DFT-PBE predicts that a (0001)-oriented α-quartz SiO2 surface [P3_221, No. 154] (7.3 Å thin film) has an ionization potential of 8.58 eV. As measured, SiO2 (amorphous) has an ionisation energy of 9.4 eV.

DFT-PBE gives a (0001)-oriented 4H-Ge surface (6.7 Å film with H-terminated surfaces) a calculated band gap of 0.59 eV.

HSEsol gives a (11-20)-oriented Mg3P2 surface [P-3m1, No. 164] (12.4 Å thin film) a calculated band gap of 1.59 eV. In the lab, bulk Mg3P2 (Ia-3) shows a band gap of 1.6 eV (approximate value).

DFT-PBE predicts that TaSiC2 [R3m] has a cell parameter a of 3.214 Å and a unit-cell parameter c of 16.70 Å.

HSE06@PBE predicts that InGaAl2O6 [Cm] has a calculated widest band gap in the vicinity of the Fermi level of 4.278 eV and a calculated energy gap between occupied and unoccupied states of 4.278 eV.

BLYP gives a (010)-oriented NbW surface [Cmmm, No. 65] (4.6 Å thin film) a work function of 3.72 eV.

DFT-PBE predicts that BaCa3F4Cl4 [I4mm, No. 107] has a volumetric mass density of 3.364 g/cm³, a mean distance to the closest neighbouring atom of 2.612 Å, a cell parameter a of 5.753 Å, a unit-cell parameter c of 14.18 Å, an avg. distance from Ca to its 4 NNs of 2.384 Å and an avg. distance from Ba to its 4 NNs of 2.657 Å.

optB88-vdW predicts that a (11-20)-oriented PbSiGe2 surface [P3m1, No. 156] (8.3 Å thin film) has a conduction band minimum below the vacuum level of 4.26 eV.